Calculated properties

Within PBEsol, a Ca-on-Y substitution (Ca_Y) (12-fold site) in Cu4Si4Y3 [C2/m] (site fraction 1/9) is found to have a cell length a of 7.667 angstrom, a b of 13.54 angstrom, a c lattice constant of 4.099 angstrom, a ⟨d⟩ from the doped site to its 12 NNs of 2.948 angstrom and a lattice volume change on a per-atom basis of 0.234 %.
A Li-on-Al substitution (Li_Al) in L21 AlNbRu2 (site fraction 1/8) was studied in r2SCAN, where its cell length a equals 6.146 angstrom, its ⟨d⟩ from the doped site to its 8 NNs equals 2.674 angstrom and its lattice volume change on a per-atom basis equals -0.413 %.
Within r²SCAN+D3(BJ), Mo3ReS6Te2 [Pmm2] is found to have a cell length a of 3.219 angstrom, a b of 12.94 angstrom and a c lattice constant of 5.661 angstrom.
CaFe4O12Sr3 [Amm2] was studied in r2SCAN, where its cell length a equals 7.602 angstrom, its b equals 7.618 angstrom and its c lattice constant equals 7.635 angstrom.
Ba3CaO9Ru2 [P-3m1] was studied in r2SCAN, where its cell length a equals 5.787 angstrom and its c lattice constant equals 7.121 angstrom.
An Al-on-Pb substitution (Al_Pb) in CdNa2O4Pb [P2/m] (site fraction 1/4) was studied in r2SCAN, where its cell length a equals 5.714 angstrom, its b equals 3.251 angstrom, its c lattice constant equals 5.764 angstrom, its ⟨d⟩ from the doped site to its 6 NNs equals 1.987 angstrom and its lattice volume change on a per-atom basis equals -3.746 %.
Ca2Cu4Ga3Zn [P-4m2] was studied in r2SCAN, where its cell length a equals 4.114 angstrom and its c lattice constant equals 10.27 angstrom.
Se substituting for Si (site 3 of 3) in orthorhombic BaSi2 [Pnma] (1 in 16) was studied in HSE06, where its cell length a equals 9.023 angstrom, its b equals 6.851 angstrom, its c lattice constant equals 11.61 angstrom, its ⟨d⟩ from the doped site to its 3 NNs equals 2.885 angstrom and its lattice volume change on a per-atom basis equals 2.161 %.